{"formula": "Ni₆In₂C", "sg": "Fm3̄m", "case": "neutral In-site vacancy, 36-atom host supercell", "xc": "LDA", "density of states within about 0.4 eV of the Fermi level [states/eV per atom]": 0.513}
{"formula": "V₃P", "sg": "Pm3̄n", "case": "Cl replacing P, 1/8 substitution", "xc": "HISS", "density of states within about 0.4 eV of the Fermi level [states/eV per atom]": 0.285}
{"formula": "Fe₄CoNi₁₅", "sg": "P4/mmm", "xc": "r2SCAN", "formation energy [eV per atom]": -0.10}
{"formula": "SnSi₈C", "sg": "Cm", "xc": "r2SCAN", "lattice constant a [Å]": 19.77, "lattice constant b [Å]": 3.744, "lattice constant c [Å]": 5.347, "density [g/cm³]": 3.093, "mean distance to the nearest neighbour [Å]": 2.216, "β of the conventional cell [°]": 105.4}
{"formula": "thallium hexafluoroantimonate (100) surface", "sg": "C2/m", "case": "3.8 Å thick", "xc": "HSE06", "ionization potential [eV]": 9.52}
{"formula": "BaAlSnH", "sg": "P3m1", "case": "(11-20) surface, 11.4 Å film", "xc": "HISS", "ionization potential [eV]": 4.10}
{"formula": "PdFeTe₂ (101̄0) surface", "sg": "P3̄m1", "case": "10.3 Å thick", "xc": "LDA", "surface energy [J/m²]": 0.77}
{"formula": "LaAu₂Ge₂", "sg": "I4/mmm", "case": "neutral Au-site vacancy, 25-atom host supercell, chemical potentials taken from the elemental phases", "xc": "r2SCAN", "formation energy [eV]": 0.49}
{"formula": "NiV₂F₁₂", "sg": "P1̄", "case": "ultrathin sheet, 2 ML", "xc": "r2SCAN+rVV10", "net magnetic moment [μB per atom]": 0.13}
{"formula": "TlPdF3", "sg": "Pm-3m", "case": "neutral F interstitial, 40-atom cell", "xc": "HSE06", "density of states within about 0.4 eV of the Fermi level [states/eV per atom]": 0.202}
{"formula": "LaAuZn₂In (100) surface", "sg": "I4̄m2", "case": "4.4 Å thick", "xc": "HSE06", "remark": "doubtful: it includes the strain energy of another functional's geometry", "surface energy [J/m²]": 0.90}
{"formula": "BiGaSnTe", "sg": "R3m", "case": "ultrathin sheet, 1 ML", "xc": "LDA", "cleavage energy [J/m²]": 0.29}
{"formula": "YRh₂As₂ (100) surface", "sg": "P4/nmm", "case": "6.2 Å thick", "xc": "HSE06", "density of states within about 0.2 eV of the Fermi level [states/eV per atom]": 0.444}
{"formula": "BaPt₂Zn₂", "sg": "I4/mmm", "case": "Sr replacing Ba, 1/5 substitution", "xc": "r2SCAN+SOC", "substitution energy [eV]": -0.17}
{"formula": "Co₄AgAl₅", "sg": "P4/mmm", "case": "Cu replacing Ag, 1/4 substitution", "xc": "r2SCAN", "remark": "doubtful", "density of states within about 0.4 eV of the Fermi level [states/eV per atom]": 0.309, "spin polarisation near the Fermi level [%]": 22.00, "net spin moment of the cell [μB]": 2.985, "largest spin moment on one atom [μB]": 0.726}
{"formula": "Ti₂Co₃Al₃", "sg": "P4mm", "xc": "r2SCAN", "lattice constant a [Å]": 3.767, "lattice constant c [Å]": 7.402}